| Compound | Theory | Remark | Reaction threshold energy from thermochemistry at 0 K [eV] |
|---|---|---|---|
| gas-phase dissociative ionization e⁻ + AlCl2(NMe3) → AlCl(NMe3) + Cl⁺ + 2 e⁻ | CCSD(T)//ωB97X-D3(BJ) | not checked against measurements | 16.68 |
| electron-attachment-induced fragmentation of vapor-phase MoF3Cl into MoF2Cl⁻ and neutral F | PBE0-D3(BJ)//ωB97X-D3(BJ) | not checked against measurements | 2.85 |
| gas-phase dissociative electron attachment e⁻ + InH2(NEtMe) → InH(NEtMe) + H⁻ | CCSD(T)//ωB97X-D3(BJ) | not checked against measurements | 2.33 |
| gas-phase dissociative attachment (e + ZnCl(NSi2H6) → NSi2H6⁻ + ZnCl) | r²SCAN-D4//ωB97X-D3(BJ) | not checked against measurements | 0.79 |
| the gas-phase dissociative electron attachment e⁻ + ClNO2 → ClNO⁻ (as loosely held pieces) + O | r²SCAN-D4//ωB97X-D3(BJ) | not checked against measurements | 1.27 |
| gas-phase dissociative ionization e⁻ + Ga(tBu)2 → Ga(tBu) + tBu⁺ + 2 e⁻ | ωB97M-V//ωB97X-D3(BJ) | not checked against measurements | 7.56 |
| the gas-phase ion-pair formation e⁻ + SbH2(SiMe3) → SbH(SiMe3)⁺ (rearranged) + H⁻ + e⁻ | PBE0-D3(BJ)//ωB97X-D3(BJ) | not checked against measurements | 9.60 |
| electron-impact fragmentation of WFCl4 gas into the cation WFCl3⁺ and the atomic anion Cl⁻ | PBE0-D3(BJ)//ωB97X-D3(BJ) | not checked against measurements | 7.73 |
| gas-phase dissociative ionization e⁻ + SnMe3(OiPr) → SnMe2(OiPr) + CH3⁺ + 2 e⁻ | r²SCAN-D4//ωB97X-D3(BJ) | not checked against measurements | 12.75 |
| gas-phase ion-pair formation e⁻ + InH2(OEt) → InH(OEt)⁺ + H⁻ + e⁻ | B2GP-PLYP-D3(BJ)//ωB97X-D3(BJ) | not checked against measurements | 9.10 |
| appearance of O⁺ from gaseous CrO2(OH) under electron impact (co-products: CrO(OH) + 2 e⁻) | CCSD(T)//ωB97X-D3(BJ) | not checked against measurements; some of this molecule's thresholds have a large triples correction; spin-contaminated | 18.48 |
| gas-phase dissociative electron attachment e⁻ + BMe2(iPr) → BMe2⁻ + iPr | ωB97M-V//ωB97X-D3(BJ) | not checked against measurements | 4.07 |